Within HSEsol, the (11-20) surface of MgPbSnSe3 [P3m1] (8.3 Å film) is found to have a calculated band gap of 1.87 eV.
A P atom occupying a Ge lattice site (P_Ge) (site 2 of 5) in CGe7 [Pmm2] (P doping level: 3.57%) was studied in r2SCAN, where its lattice constant a equals 3.849 Å, its lattice constant b equals 7.643 Å, its lattice constant c equals 5.344 Å, its mean distance from the doped site to its nearest neighbour equals 1.863 Å and its change in volume per atom equals -0.488 %.
Within PBEsol, the (11-20) surface of KLiMnCl6 [P312] (9.3 Å film) is found to have an ionization potential of 6.92 eV.
Ni8SbSn2 [Immm] was studied in HSE06, where its calculated band gap equals 0.00 eV.
Within r2SCAN, GeLa2Pt2Si3 [Amm2] is found to have a volume of 20.0 Å³ per atom.
the Au4Ca3Ge2 (110) surface [C2/m] (8.2 Å thick layer) was studied in r2SCAN, where its surface energy equals 1.00 J/m².
Within r2SCAN, K substituting for Ba in Ba2HfZrO6 [Fm-3m] (1 in 8) is found to have a lattice constant a of 8.365 Å, a mean distance from the doped site to its 12 nearest neighbours of 3.007 Å and a change in volume per atom of -0.165 %.
A Te atom occupying a Pb lattice site (Te_Pb) (3-fold site) in tetragonal O4Pb3 (sublattice concentration 1/12) was studied in MS2 (remark: doubtful: it includes the strain energy of another functional's geometry), where its substitution energy equals 0.38 eV.
A neutral Al-on-In antisite (Al_In) (next to 4 As) in AlAs3In3Sb [Pm] (32-atom supercell) was studied in GW (G₀W₀@r²SCAN), where its calculated widest gap near the Fermi level equals 0.461 eV and its calculated gap between filled and empty levels equals 0.461 eV.
HgMg2S4Zn [I-42m] was studied in r2SCAN, where its bulk modulus equals 64 GPa.
Within r2SCAN, B2HgO6Sn [R-3] is found to have an energy of formation of -1.95 eV per atom.
Within PBEsol, the HgTe3Zn2 (010) surface [Cc] (19.8 Å thick layer) is found to have a surface energy of 0.26 J/m².